Within derived from perturbation theory for the dielectric response (r2SCAN), Bi2SiTe4 (R-3m) is found to have a largest principal refractive index of 6.16 and a ⟨Z*⟩(Bi) of 6.70 e. Al20Si4P15 (Pmma) (wavelength: 555, thickness: 200) was studied in PBEsol, where its smallest principal plasma frequency ħω_p equals 0.01 eV, its ratio of the second-largest to the largest principal plasma energy equals 0.91, its spectral reflectance at 555 nm equals 33 %, its plasmonic figure of merit −ε′/ε″ at 555 nm equals 0.00, its L* value equals 63 and its redness (a*) equals -1.